Calculated properties

- amorphous multicomponent oxide with In, Ga and Zn cations in a mole ratio of 1:4:1, O atom (bonded to 2 Ga and 1 Zn; 3.06 Å from the defect) at an O vacancy (charge +2; the missing O was bonded to 1 In, 2 Ga and 1 Zn; nearest metals In at 2.4 Å, Ga at 2.5 Å, Zn at 2.7 Å, Ga at 2.8 Å and Zn at 3.2 Å): LAK on r2SCAN geometries (remark: such values missed their lab check; a learned potential made the glass; includes a lasting rearrangement of the glass) C_Q(¹⁷O) 5.10 MHz
- vitreous TeO$_2$, reaction Te-O + H2O → Te-OH + H-O of one molecule with one Te-O bond, at one 1.88 Å bond picked for a low product, with the attacked Te bonded to 3 O, and the leaving O to 2 Te at an angle of 129° to the bond: r2SCAN+rVV10 (remark: this method missed its lab check on reaction energies; a learned potential made the glass; the molecule splits at another bond first; the attacked bond doesn't fully break) Δ$_r$G at 25 °C and gas partial pressures of 1 bar each -0.13 eV, Δ$_r$G at 400 °C and gas partial pressures of 1 bar each 0.50 eV, Δ$_r$G at 900 °C and gas partial pressures of 1 bar each 1.30 eV
- gaseous CoOF2, name: difluorooxocobalt: binary-encounter-Bethe (BEB) theory on G0W0 levels//ωB97X-D3(BJ) (remark: not checked against measurements) electron collisional ionisation rate coefficient in a Maxwellian plasma with kT_e = 2 eV 2.9e-17 m³/s, electron collisional ionisation rate coefficient in a Maxwellian plasma with kT_e = 3 eV 4.2e-16 m³/s, electron collisional ionisation rate coefficient in a Maxwellian plasma with kT_e = 5 eV 4.3e-15 m³/s, electron collisional ionisation rate coefficient in a Maxwellian plasma with kT_e = 10 eV 3.1e-14 m³/s
- bare Mo(110), surface Mo atom (bonded to 10 Mo, and to 2 C of the adsorbate; level with the adsorbate-free surface's top heavy atom; one of 2 alike) beside intact adsorbed Mo(C6H6)2, coverage 0.89 per nm²: RPBE ΔSCF on r2SCAN+rVV10 geometries (remark: its lab check passed, but had no case like this; partly dissociated, with a bond stretched by over 18%) binding energy of the Mo 3d5/2 photoemission line (zero at the Fermi level, calibrated using one measured line) 227.66 eV, XPS chemical shift of Mo 3d5/2 from the substrate component -0.24 eV
- MgO, defect pair of a Mg vacancy defect and a substitutional N impurity at the O site (Vac$_{\mathrm{Mg}}$–N$_{\mathrm{O}}$), charge -1, spin 1, about C2v symmetry, nucleus: Mg with 5 O at 2.01 to 2.09 Å and 1 N at 2.24 Å, 2.24 Å from the atom with the most spin: PBEsol on HSE06 geometries ²⁵Mg NQCC 2.89 MHz, spin density integrated over the atom's Voronoi cell 0.031 electrons
- pseudomorphic Al0.25Ga0.75N on GaN(0001), N atom (bonded to 4 Ga at 1.86 to 2.01 Å; 3.2 Å from the defect's centre; 6.1 Å into the GaN from the interface at the N face (000-1) of GaN) at an N vacancy (charge +3; 6.2 Å into the GaN from the interface at the N face (000-1) of GaN) in a stack: HSE06 ΔSCF (remark: atoms' shifts narrowly missed their lab check; one small model of the interface; the alloy is an ordered stand-in) N 1s core-level shift relative to the mean binding energy inside defect-free GaN 1.30 eV
- Hf–N bond-breaking reaction of Hf(OH)$_3$-NH$_2$ (a cluster representing an oxidized hafnium nitride surface) with F⁻ in water, 3 further explicit waters, etchant at 1 mol/L, a path on which the metal first binds the new group: ωB97M-V/C-PCM//B3LYP-D4 (remark: this method missed its lab check; includes the metal's uptake of water; the metal may hold too few waters) free energy of the pre-reaction complex with respect to the isolated reactants at 25 °C -121.1 kJ/mol, Gibbs free energy of the first transition state (Hf-F bond formation) relative to the separated reactants at 25 °C -88.4 kJ/mol, G$_{rel}$ of the intermediate after coordination of a new non-water ligand to the metal and before bond cleavage (25 °C, reference: separated reactants) -162.5 kJ/mol, Gibbs free energy of TS2 (Hf–N bond cleavage) relative to the separated reactants at 25 °C -109.3 kJ/mol, Gibbs free energy of the product complex relative to the separated reactants at 25 °C -139.2 kJ/mol
- α-Al2O3 (R-3c), interstitial Pt, net spin 1 μB at charge +3 and 0 μB at charge +2: HISS (remark: the same atoms are lower as another defect; such values missed their lab check) photoluminescence linewidth at 0 K for recombination of a conduction-band electron with the defect in charge state +3 0.81 eV, emission bandwidth at 0 K for hole capture by a center of charge +2 0.74 eV